Relaxed structures from a DFT study of O on P's site next to Sn on In's site in InP (F-43m)

They can include metastable forms and reference structures, such as a clean host or a free molecule. Learned potentials proposed many of the starting structures, and made any amorphous part.

A periodic cell (In127OP127Sn, charge +2), relaxed in HSE06:
256
Lattice="-11.8042 11.8042 11.8042 11.8042 -11.8042 11.8042 11.8042 11.8042 -11.8042" pbc="T T T"
P 13.277 10.328 -10.329
In 11.803 8.855 -8.85
In 8.86 11.8 -8.848
P 7.371 7.379 -7.369
P 13.283 7.382 -7.377
P 10.324 10.317 -7.366
P 7.379 13.276 -7.375
In 5.904 5.898 -5.892
In 11.801 5.907 -5.906
In 8.852 8.839 -5.885
In 11.801 11.798 -5.9
P 7.387 4.415 -4.414
P 13.276 4.428 -4.426
P 10.324 7.349 -4.398
P 4.425 7.378 -4.426
P 7.369 10.328 -4.428
P 13.282 10.323 -4.426
P 10.326 13.277 -4.428
P 7.367 16.228 -4.431
In 14.749 5.905 -2.954
In 5.902 8.85 -2.951
In 11.799 8.852 -2.95
In 8.846 11.807 -2.955
In 5.876 14.755 -2.972
In 5.956 2.947 -2.895
In 17.704 2.957 -2.944
In 2.956 5.898 -2.949
In 8.85 5.865 -2.914
In 2.946 11.808 -2.947
In 2.954 17.711 -2.945
P 19.184 1.481 -1.477
P 4.435 4.418 -1.468
P 16.206 4.424 -1.461
P 7.383 7.372 -1.47
P 13.277 7.371 -1.467
P 4.426 10.328 -1.48
P 10.327 10.334 -1.48
P 1.475 13.279 -1.468
P 7.36 13.283 -1.493
P 4.424 16.232 -1.476
P 1.479 19.184 -1.473
P 7.474 1.475 -1.375
P 10.335 4.354 -1.404
In 5.903 0.004 0.004
In 2.944 2.949 0.001
In 14.766 2.923 0.013
In 5.908 5.895 -0.006
In 11.774 5.923 -0.012
In 17.701 5.9 0.002
In 2.954 8.849 -0.004
In 8.847 8.869 -0.006
In 0 11.799 0.006
In 5.897 11.809 -0.005
In 2.95 14.76 0.006
In 8.842 14.75 -0.007
In 0.005 17.711 0.008
In 8.935 2.913 0.192
P 19.183 -1.477 1.481
P 7.475 -1.374 1.475
P 4.426 1.477 1.477
P 16.248 1.474 1.473
P 22.13 1.472 1.471
P 13.166 4.336 1.484
P 1.47 4.427 1.471
P 7.38 4.419 1.517
P 16.186 7.339 1.478
P 4.436 7.368 1.474
P 10.323 7.391 1.478
P 1.479 10.323 1.475
P 7.375 10.336 1.473
P -1.475 13.276 1.48
P 4.425 13.281 1.474
P 1.489 16.246 1.481
P 7.373 16.228 1.472
P -1.475 19.184 1.479
O 10.157 1.83 1.831
In 5.956 -2.894 2.947
In 2.944 0.002 2.949
In 14.766 0.014 2.923
In 8.937 0.195 2.912
In -0.002 2.946 2.946
Sn 11.591 2.895 2.895
In 2.94 5.906 2.943
In 8.822 5.95 2.944
In -0.003 8.851 2.945
In 5.899 8.86 2.943
In 11.8 8.875 2.949
In 2.951 11.804 2.945
In 8.854 11.812 2.947
In 0.002 14.764 2.945
In 2.972 17.732 2.949
In 17.704 -2.944 2.957
In 5.86 2.968 2.968
In 17.727 2.953 2.953
In -2.95 5.904 2.951
In 14.712 5.87 2.975
In 5.898 14.755 2.95
P 13.166 1.484 4.336
P 7.387 -4.414 4.415
P 13.276 -4.426 4.427
P 4.435 -1.467 4.417
P 16.206 -1.461 4.423
P 10.335 -1.404 4.354
P 1.47 1.472 4.426
P 7.38 1.517 4.419
P -1.48 4.42 4.42
P 4.405 4.439 4.439
P 10.294 4.424 4.423
P 16.22 4.415 4.414
P 1.47 7.378 4.422
P 7.37 7.392 4.442
P 13.269 7.383 4.421
P -1.482 10.325 4.42
P 4.427 10.331 4.423
P 10.329 10.339 4.429
P 1.477 13.283 4.419
P 7.38 13.285 4.423
P -1.476 16.237 4.422
P 4.43 16.241 4.424
In 5.904 -5.891 5.898
In 11.801 -5.906 5.907
In 14.749 -2.953 5.904
In 2.956 -2.949 5.898
In 8.85 -2.913 5.864
In 5.909 -0.006 5.894
In 11.774 -0.012 5.923
In 17.701 0.003 5.899
In 2.94 2.943 5.906
In 8.822 2.945 5.949
In -2.95 2.951 5.904
In 14.712 2.975 5.869
In 0.001 5.889 5.889
In 5.893 5.905 5.905
In 11.831 5.912 5.911
In 17.7 5.903 5.903
In 2.956 8.845 5.887
In -2.96 8.857 5.895
In 8.859 8.867 5.906
In -5.904 11.807 5.905
In 0.002 11.799 5.88
In 5.912 11.802 5.89
In -2.956 14.76 5.884
In 2.948 14.762 5.89
In 8.849 14.755 5.908
P 10.324 -4.397 7.349
P 16.186 1.478 7.338
P 7.371 -7.369 7.378
P 13.283 -7.377 7.382
P 4.425 -4.426 7.378
P 7.383 -1.469 7.372
P 13.276 -1.466 7.371
P 4.436 1.474 7.368
P 10.323 1.478 7.391
P 1.47 4.423 7.377
P 7.37 4.443 7.392
P 13.269 4.421 7.383
P -7.38 7.379 7.378
P -1.492 7.359 7.359
P 4.423 7.38 7.379
P 10.326 7.368 7.368
P -4.427 10.333 7.385
P 1.475 10.323 7.364
P 7.379 10.333 7.379
P -7.34 13.285 7.417
P -1.476 13.277 7.357
P 4.439 13.293 7.361
In 8.852 -5.884 8.838
In 5.902 -2.951 8.85
In 2.954 -0.003 8.848
In 2.956 5.888 8.845
In 0.016 8.803 8.803
In 5.913 8.846 8.845
In -2.954 11.829 8.834
In 2.995 11.782 8.801
In -0.023 14.759 8.821
In 11.803 -8.85 8.855
In 11.799 -2.95 8.852
In 8.847 -0.006 8.869
In -0.003 2.945 8.851
In 5.899 2.944 8.86
In 11.8 2.949 8.875
In -2.96 5.895 8.857
In 8.859 5.906 8.867
In -5.904 8.857 8.857
In 11.809 8.851 8.85
In -8.849 11.809 8.858
In 8.858 11.807 8.853
P 13.277 -10.329 10.328
P 10.324 -7.365 10.317
P 7.37 -4.428 10.328
P 13.282 -4.426 10.323
P 4.426 -1.48 10.328
P 10.327 -1.48 10.334
P 1.479 1.475 10.322
P 7.375 1.474 10.336
P -1.482 4.42 10.325
P 4.427 4.423 10.33
P 10.329 4.429 10.339
P -4.427 7.385 10.333
P 1.475 7.364 10.323
P 7.379 7.379 10.333
P -7.37 10.336 10.335
P -1.505 10.286 10.286
P 4.434 10.325 10.324
P 10.327 10.324 10.323
P 1.499 13.297 10.285
In 0.273 11.513 11.513
In 8.86 -8.847 11.8
In 11.801 -5.9 11.798
In 8.846 -2.955 11.807
In 2.946 -2.947 11.808
In 0 0.006 11.799
In 5.897 -0.005 11.809
In 2.951 2.945 11.804
In 8.854 2.947 11.811
In -5.904 5.905 11.807
In 0.002 5.88 11.799
In 5.912 5.89 11.802
In -2.955 8.834 11.828
In 2.995 8.802 11.781
In -8.849 8.858 11.809
In 8.858 8.853 11.807
In 5.922 11.795 11.795
In 11.803 11.8 11.8
P 7.379 -7.375 13.276
P 10.326 -4.428 13.277
P 1.475 -1.468 13.279
P 7.36 -1.492 13.283
P -1.475 1.48 13.275
P 4.425 1.474 13.281
P 1.476 4.42 13.283
P 7.38 4.424 13.285
P -7.34 7.417 13.284
P -1.476 7.357 13.277
P 4.438 7.362 13.293
P 1.499 10.285 13.296
In 8.842 -0.007 14.75
In 5.876 -2.971 14.755
In 2.95 0.006 14.76
In 0.002 2.946 14.763
In 5.898 2.951 14.755
In -2.956 5.885 14.759
In 2.948 5.89 14.762
In 8.849 5.909 14.755
In -0.023 8.821 14.759
P 7.367 -4.431 16.228
P 4.424 -1.476 16.232
P 1.489 1.482 16.246
P 7.373 1.472 16.228
P -1.476 4.423 16.236
P 4.43 4.424 16.24
In 2.954 -2.945 17.71
In 0.005 0.008 17.711
In 2.972 2.949 17.732
P 1.479 -1.473 19.184
P -1.475 1.479 19.183

A periodic cell (In127OP127Sn), relaxed in HSE06:
256
Lattice="-11.8042 11.8042 11.8042 11.8042 -11.8042 11.8042 11.8042 11.8042 -11.8042" pbc="T T T"
In 8.912 12.05 -8.913
P 10.329 10.426 -7.473
P 7.391 7.396 -7.392
P 13.27 7.402 -7.396
P 7.351 13.32 -7.351
In 8.868 8.916 -5.966
In 5.91 5.918 -5.91
In 11.805 5.918 -5.913
In 5.898 11.806 -5.898
P 10.321 7.415 -4.464
P 7.375 4.435 -4.43
P 13.279 4.435 -4.432
P 4.426 7.376 -4.426
P 7.385 10.333 -4.437
P 4.421 13.278 -4.422
In 5.897 2.955 -2.951
In 11.805 2.959 -2.954
In 8.854 5.926 -2.973
In 14.762 5.897 -2.951
In 5.907 8.853 -2.958
In 11.802 8.856 -2.958
In 8.856 11.806 -2.952
In 2.958 17.688 -2.959
In 17.769 2.936 -2.889
In 2.948 5.897 -2.949
In 2.947 11.799 -2.947
In 5.897 14.749 -2.94
P 7.377 1.481 -1.476
P 13.279 1.478 -1.478
P 4.402 4.409 -1.466
P 10.323 4.441 -1.49
P 16.241 4.419 -1.471
P 1.47 7.369 -1.47
P 7.369 7.373 -1.476
P 13.28 7.377 -1.482
P 4.426 10.322 -1.476
P 10.326 10.326 -1.475
P 1.474 13.279 -1.474
P 7.379 13.274 -1.471
P 4.427 16.225 -1.467
P 1.487 19.157 -1.487
P 19.277 1.475 -1.378
In 5.904 -0.001 -0.001
In 11.805 0.001 0.001
In 17.716 0.004 0.004
In 2.912 2.909 -0.014
In 14.756 2.948 0.001
In 8.854 2.959 -0.005
In -0.004 5.892 0.004
In 5.886 5.891 -0.002
In 11.801 5.905 -0.005
In 2.948 8.846 0.002
In 8.845 8.85 -0.001
In -0.001 11.803 0.001
In 5.899 11.799 0.003
In 2.949 14.753 0.006
In 0 17.704 -0.001
Sn -0.159 0.159 0.159
P 7.377 -1.476 1.481
P 13.279 -1.478 1.477
P 19.277 -1.378 1.475
P 4.417 1.469 1.469
P 10.324 1.474 1.474
P 16.235 1.48 1.48
P 1.378 4.331 1.475
P 7.372 4.425 1.474
P 13.275 4.425 1.47
P 4.389 7.341 1.483
P -1.48 7.374 1.48
P 10.324 7.377 1.474
P 1.478 10.329 1.477
P 7.363 10.315 1.481
P -1.474 13.284 1.474
P 4.427 13.278 1.48
P 1.476 16.231 1.481
P -1.469 19.191 1.469
O -1.964 1.964 1.964
In 17.769 -2.889 2.936
In 2.912 -0.014 2.908
In 14.756 0.002 2.948
In -0.246 2.892 2.891
In 5.895 2.942 2.942
In 11.801 2.948 2.948
In 2.888 5.839 2.936
In 14.744 5.907 2.944
In -0.002 8.852 2.948
In 11.798 8.855 2.949
In -2.948 11.807 2.947
In -2.942 17.713 2.942
In 0.014 20.696 2.908
In 5.897 -2.95 2.955
In 11.805 -2.954 2.958
In 8.854 -0.005 2.959
In 17.677 2.976 2.976
In -2.976 5.931 2.976
In 8.847 5.902 2.951
In 5.878 8.831 2.95
In 2.954 11.803 2.958
In 8.845 11.799 2.95
In 0.005 14.754 2.959
In 5.902 14.755 2.957
In 2.95 17.711 2.955
P 1.378 1.475 4.331
P 7.375 -4.43 4.435
P 13.279 -4.432 4.435
P 4.402 -1.466 4.409
P 10.323 -1.489 4.44
P 16.241 -1.471 4.419
P 7.372 1.474 4.425
P 13.275 1.47 4.425
P 4.408 4.413 4.413
P 10.323 4.421 4.421
P 16.204 4.443 4.443
P -4.443 7.404 4.443
P 1.471 7.368 4.419
P 7.369 7.374 4.429
P 13.271 7.377 4.421
P -1.47 10.333 4.425
P 4.431 10.329 4.435
P 10.323 10.328 4.427
P -4.421 13.285 4.421
P 1.489 13.285 4.44
P 7.378 13.278 4.432
P -1.474 16.236 4.425
P 4.43 16.233 4.435
P -1.516 4.453 4.453
In 2.888 2.936 5.839
In 5.91 -5.91 5.918
In 11.805 -5.913 5.918
In 8.854 -2.973 5.925
In 14.762 -2.951 5.897
In 2.949 -2.949 5.896
In -0.004 0.004 5.892
In 5.886 -0.001 5.891
In 11.801 -0.005 5.905
In 14.744 2.945 5.907
In -2.976 2.976 5.931
In 8.847 2.951 5.902
In -5.908 5.908 5.908
In -0.002 5.906 5.906
In 5.886 5.894 5.894
In 11.799 5.895 5.895
In 2.951 8.846 5.897
In -2.945 8.865 5.907
In 8.849 8.854 5.907
In -5.895 11.809 5.895
In 0.005 11.807 5.904
In 5.913 11.803 5.918
In -2.951 14.761 5.902
In 2.973 14.755 5.925
P 4.389 1.483 7.341
P 7.391 -7.391 7.396
P 13.27 -7.395 7.401
P 10.321 -4.463 7.415
P 4.426 -4.426 7.376
P 1.47 -1.47 7.369
P 7.369 -1.475 7.372
P 13.28 -1.482 7.377
P -1.48 1.48 7.373
P 10.324 1.474 7.377
P -4.443 4.443 7.404
P 1.471 4.419 7.367
P 7.369 4.429 7.374
P 13.271 4.421 7.377
P -7.38 7.38 7.38
P -1.474 7.383 7.382
P 4.428 7.378 7.378
P 10.327 7.37 7.37
P -4.421 10.337 7.377
P 1.482 10.328 7.377
P 7.395 10.339 7.401
P -7.37 13.281 7.369
P -1.474 13.284 7.377
P 4.463 13.287 7.415
In 2.948 0.002 8.846
In 5.878 2.95 8.831
In 2.951 5.897 8.846
In -5.884 8.846 8.845
In 11.837 8.83 8.83
In -8.83 11.771 8.829
In 8.868 -5.965 8.915
In 5.907 -2.958 8.853
In 11.802 -2.958 8.855
In 8.846 -0.001 8.85
In -0.002 2.948 8.852
In 11.798 2.949 8.855
In -2.945 5.907 8.864
In 8.849 5.907 8.854
In 0.005 8.857 8.857
In 5.907 8.856 8.855
In -2.949 11.81 8.855
In 2.958 11.807 8.855
In 8.895 11.79 8.892
P 7.385 -4.437 10.333
P 4.427 -1.476 10.322
P 10.326 -1.475 10.326
P 1.478 1.478 10.329
P 7.363 1.481 10.315
P -1.47 4.425 10.333
P 4.431 4.435 10.329
P 10.323 4.427 10.328
P -4.421 7.377 10.337
P 1.482 7.378 10.328
P 7.395 7.402 10.338
P -7.353 10.317 10.317
P -1.475 10.33 10.33
P 4.435 10.334 10.334
P 10.426 10.326 10.326
P -10.326 13.182 10.325
P 10.329 -7.473 10.426
In 5.898 -5.898 11.806
In 8.856 -2.952 11.805
In 2.947 -2.947 11.799
In -0.001 0.001 11.803
In 5.899 0.003 11.799
In -2.948 2.948 11.807
In 2.954 2.959 11.803
In 8.845 2.95 11.799
In -5.895 5.895 11.809
In 0.005 5.905 11.807
In 5.913 5.918 11.803
In -8.829 8.829 11.771
In -2.949 8.856 11.81
In 2.958 8.856 11.806
In 8.895 8.892 11.79
In 8.912 -8.912 12.05
P -10.326 10.325 13.182
P 7.351 -7.351 13.32
P 4.421 -4.422 13.278
P 1.474 -1.474 13.279
P 7.379 -1.471 13.274
P -1.474 1.474 13.284
P 4.427 1.48 13.278
P -4.421 4.421 13.285
P 1.489 4.441 13.285
P 7.378 4.432 13.278
P -7.369 7.369 13.281
P -1.474 7.377 13.284
P 4.463 7.415 13.287
In 5.897 -2.94 14.748
In 2.949 0.006 14.753
In 0.005 2.959 14.754
In 5.902 2.957 14.755
In -2.951 5.902 14.761
In 2.973 5.926 14.754
P 4.427 -1.467 16.225
P 1.476 1.481 16.231
P -1.474 4.425 16.236
P 4.43 4.435 16.233
In 2.958 -2.959 17.688
In 0 -0.001 17.703
In -2.942 2.942 17.713
In 2.95 2.955 17.711
P 1.487 -1.487 19.157
P -1.469 1.469 19.19
In 0.014 2.909 20.696

A periodic cell (In127OP127Sn, charge +2), relaxed in DD-r2SCAN (10.3% exact exchange):
256
Lattice="-11.784 11.784 11.784 11.784 -11.784 11.784 11.784 11.784 -11.784" pbc="T T T"
P 13.254 10.311 -10.31
In 11.782 8.84 -8.834
In 8.845 11.78 -8.831
P 7.358 7.366 -7.355
P 13.26 7.37 -7.364
P 10.306 10.299 -7.352
P 7.367 13.253 -7.361
In 5.894 5.888 -5.88
In 11.781 5.898 -5.896
In 8.837 8.823 -5.872
In 11.781 11.779 -5.889
P 7.375 4.407 -4.406
P 13.253 4.421 -4.419
P 10.306 7.336 -4.388
P 4.418 7.365 -4.417
P 7.357 10.31 -4.419
P 13.259 10.306 -4.418
P 10.309 13.254 -4.42
P 7.354 16.201 -4.423
In 5.865 14.73 -2.966
In 5.947 2.943 -2.888
In 17.674 2.953 -2.938
In 2.951 5.888 -2.942
In 8.835 5.853 -2.906
In 14.725 5.896 -2.949
In 5.892 8.835 -2.944
In 11.779 8.838 -2.945
In 2.942 11.787 -2.94
In 8.831 11.788 -2.949
In 2.948 17.68 -2.94
P 19.151 1.479 -1.474
P 4.428 4.41 -1.464
P 16.179 4.418 -1.459
P 7.371 7.359 -1.465
P 13.255 7.36 -1.464
P 4.418 10.31 -1.476
P 10.31 10.317 -1.476
P 1.473 13.256 -1.464
P 7.347 13.261 -1.489
P 4.416 16.204 -1.473
P 1.476 19.151 -1.47
P 7.461 1.471 -1.372
P 10.317 4.346 -1.4
In 5.892 0.004 0.004
In 2.938 2.944 0.003
In 14.743 2.92 0.013
In 5.901 5.881 -0.004
In 11.755 5.914 -0.013
In 17.672 5.891 0.003
In 2.951 8.832 -0.002
In 8.832 8.855 -0.005
In 0 11.779 0.008
In 5.887 11.789 -0.004
In 2.945 14.735 0.007
In 8.827 14.725 -0.006
In 0.005 17.681 0.009
In 8.928 2.897 0.193
P 19.151 -1.475 1.479
P 7.461 -1.372 1.472
P 4.418 1.475 1.475
P 16.22 1.472 1.472
P 22.092 1.469 1.47
P 13.146 4.33 1.48
P 1.467 4.419 1.47
P 7.373 4.406 1.512
P 16.158 7.326 1.476
P 4.43 7.354 1.473
P 10.306 7.379 1.476
P 1.478 10.304 1.473
P 7.363 10.318 1.472
P -1.473 13.254 1.478
P 4.418 13.259 1.473
P 1.487 16.219 1.48
P 7.36 16.2 1.471
P -1.473 19.151 1.477
O 10.152 1.809 1.81
In 5.947 -2.889 2.943
In 2.938 0.002 2.945
In 14.743 0.012 2.921
In 8.928 0.193 2.898
In -0.003 2.942 2.943
Sn 11.577 2.884 2.885
In 17.698 2.948 2.948
In -2.944 5.895 2.947
In 2.935 5.896 2.94
In 8.808 5.937 2.939
In -0.003 8.837 2.941
In 5.889 8.844 2.94
In 11.779 8.861 2.944
In 2.946 11.784 2.941
In 8.838 11.792 2.943
In 0.003 14.739 2.941
In 5.888 14.73 2.947
In 2.968 17.703 2.945
In 17.674 -2.939 2.953
In 5.851 2.962 2.963
In 14.687 5.86 2.97
P 10.317 -1.4 4.346
P 13.146 1.479 4.331
P 7.375 -4.406 4.408
P 13.253 -4.419 4.422
P 4.428 -1.464 4.41
P 16.18 -1.459 4.418
P 1.467 1.47 4.42
P 7.373 1.511 4.406
P -1.477 4.414 4.415
P 4.398 4.431 4.431
P 10.279 4.411 4.411
P 16.193 4.407 4.407
P 1.467 7.365 4.416
P 7.359 7.378 4.435
P 13.246 7.371 4.413
P -1.479 10.308 4.413
P 4.419 10.313 4.417
P 10.311 10.322 4.422
P 1.474 13.26 4.413
P 7.366 13.262 4.418
P -1.473 16.209 4.416
P 4.423 16.213 4.418
In 5.894 -5.881 5.888
In 11.781 -5.896 5.898
In 2.951 -2.943 5.888
In 8.835 -2.907 5.854
In 14.725 -2.949 5.896
In 5.901 -0.005 5.882
In 11.755 -0.013 5.915
In 17.672 0.002 5.891
In -2.944 2.946 5.895
In 2.935 2.939 5.896
In 8.808 2.938 5.938
In 14.687 2.97 5.86
In 0.001 5.882 5.882
In 5.882 5.895 5.896
In 11.81 5.899 5.899
In 17.669 5.893 5.894
In -2.955 8.842 5.886
In 2.95 8.831 5.88
In 8.843 8.852 5.896
In -5.894 11.787 5.895
In 0.002 11.78 5.871
In 5.9 11.783 5.883
In -2.95 14.734 5.875
In 2.943 14.737 5.881
In 8.833 14.73 5.9
P 10.306 -4.388 7.336
P 16.158 1.475 7.326
P -1.474 13.255 7.346
P 7.358 -7.356 7.367
P 13.26 -7.364 7.371
P 4.418 -4.417 7.366
P 7.371 -1.466 7.359
P 13.255 -1.464 7.36
P 4.43 1.472 7.354
P 10.306 1.476 7.379
P 1.467 4.416 7.366
P 7.359 4.435 7.379
P 13.246 4.413 7.371
P -7.368 7.366 7.366
P -1.489 7.35 7.351
P 4.415 7.368 7.368
P 10.308 7.353 7.354
P -4.42 10.315 7.372
P 1.471 10.307 7.353
P 7.366 10.316 7.368
P -7.327 13.262 7.406
P 4.427 13.27 7.353
In 11.782 -8.834 8.841
In 8.837 -5.873 8.823
In 5.892 -2.945 8.835
In 11.779 -2.945 8.838
In 2.951 -0.002 8.833
In -0.003 2.94 8.837
In 5.889 2.939 8.845
In -2.955 5.885 8.842
In 2.95 5.879 8.831
In -5.895 8.842 8.842
In 0.015 8.794 8.795
In 5.901 8.832 8.832
In 11.788 8.834 8.835
In -8.834 11.789 8.843
In -2.951 11.808 8.819
In 2.984 11.763 8.793
In 8.842 11.787 8.838
In -0.022 14.736 8.806
In 8.832 -0.005 8.855
In 11.779 2.944 8.861
In 8.843 5.896 8.853
P 13.254 -10.311 10.311
P 10.306 -7.352 10.299
P 7.357 -4.419 10.311
P 13.259 -4.419 10.306
P 4.418 -1.477 10.31
P 10.31 -1.477 10.317
P 1.478 1.473 10.305
P 7.363 1.472 10.319
P -1.479 4.413 10.308
P 4.419 4.417 10.313
P 10.311 4.422 10.323
P -4.42 7.371 10.316
P 1.471 7.353 10.308
P 7.366 7.367 10.316
P -7.358 10.317 10.318
P -1.505 10.276 10.276
P 4.424 10.309 10.309
P 10.31 10.305 10.306
P 1.49 13.277 10.275
In 0.248 11.519 11.519
In 8.845 -8.832 11.78
In 11.781 -5.89 11.779
In 2.942 -2.94 11.788
In 8.831 -2.949 11.788
In 0 0.007 11.779
In 5.887 -0.004 11.789
In 2.946 2.941 11.784
In 8.838 2.943 11.792
In -5.894 5.894 11.787
In 0.002 5.871 11.781
In 5.9 5.883 11.783
In -8.834 8.843 11.79
In -2.952 8.818 11.808
In 2.984 8.793 11.763
In 8.842 8.838 11.787
In 5.912 11.775 11.776
In 11.782 11.78 11.781
P 7.367 -7.362 13.254
P 10.309 -4.42 13.255
P 1.473 -1.464 13.257
P 7.347 -1.49 13.261
P -1.473 1.478 13.254
P 4.418 1.472 13.259
P 1.474 4.412 13.261
P 7.366 4.418 13.262
P -1.474 7.345 13.255
P -7.327 7.405 13.263
P 4.427 7.352 13.271
P 1.49 10.275 13.277
In 5.865 -2.966 14.73
In 2.945 0.007 14.736
In 8.827 -0.006 14.725
In 0.003 2.941 14.74
In 5.888 2.946 14.731
In -2.95 5.875 14.735
In 2.943 5.88 14.738
In 8.833 5.899 14.731
In -0.022 8.806 14.737
P 7.354 -4.423 16.201
P 4.416 -1.473 16.205
P 1.487 1.48 16.22
P 7.36 1.47 16.201
P -1.473 4.415 16.21
P 4.423 4.417 16.214
In 2.948 -2.94 17.68
In 0.005 0.008 17.681
In 2.968 2.944 17.703
P 1.476 -1.471 19.152
P -1.473 1.477 19.152
